{"formula": "cubic ZnAl2O4(110) on a mullite-type Bi2Al4O9(100) substrate", "xc": "r2SCAN+rVV10 with HSE06 band edges", "valence band offset E_v(ZnAl2O4) − E_v(Bi2Al4O9) [eV]": -0.793, "conduction band offset E_c(ZnAl2O4) − E_c(Bi2Al4O9) [eV]": 1.39}
{"formula": "Fm-3m Li2O(111) on F-43m CuI(111)A", "xc": "r2SCAN+rVV10 with HSE06 band edges", "valence band offset E_v(Li2O) − E_v(CuI) [eV]": -0.794, "conduction band offset E_c(Li2O) − E_c(CuI) [eV]": 3.32}
{"formula": "F-43m GaAs(110) on R3m BaTiO3(11-20)", "xc": "r2SCAN+rVV10 with HSE06 band edges", "valence band offset E_v(GaAs) − E_v(BaTiO3) [eV]": 3.55, "conduction band offset E_c(GaAs) − E_c(BaTiO3) [eV]": 1.19}
{"formula": "Ca(BF4)2", "sg": "I41/acd", "xc": "DFT-r2SCAN", "ρ [g/cm3]": 2.33, "formation energy with respect to competing phases [meV atom⁻¹]": 13, "energy of cohesion [eV atom⁻¹]": 5.40}